First-principles data

- wurtzite GaN [P63mc], interstitial Ti, charge +3, spin 1/2, about Cs symmetry, nucleus: Ga with 4 N at 1.93 to 2.10 Å, 6.31 Å from the atom with the most spin: r²SCAN on HSE06 geometries quadrupole coupling eQVzz/h of ⁶⁹Ga 34.2 MHz, net spin on the atom (in its Voronoi cell) 0.001 electrons
- beta-Ga$_{2}$O$_{3}$, substitutional C impurity at the O site complexed with a substitutional C impurity at the O site, charge -1, spin 1/2, on the O site with 3 Ga at a mean 1.87 Å and the O site with 3 Ga at a mean 1.87 Å, about C2h symmetry, nucleus: Ga with 3 O at 1.85 to 1.87 Å and 1 C at 1.99 Å, 1.99 Å from the atom with the most spin, mean of 4 alike: DD-PBE0 on HSE06 geometries quadrupole coupling eQVzz/h of ⁶⁹Ga -22.1 MHz, net spin on the atom (in its Voronoi cell) 0.067 electrons
- InGaZnO4 [P2/m], Mn on Ga's site, Ga and Zn ordered in rows, charge 0, spin 2, about Cs symmetry, nucleus: Ga with 5 O at 1.90 to 2.08 Å, 3.03 Å from the atom with the most spin: hybrid DFT (HSE06) quadrupole coupling eQVzz/h of ⁶⁹Ga 9.85 MHz, field-gradient asymmetry η 0.43, net spin on the atom (in its Voronoi cell) 0.004 electrons, net s spin on the atom (in its PAW sphere) 0.003 electrons, net p spin on the atom (in its PAW sphere) 0.002 electrons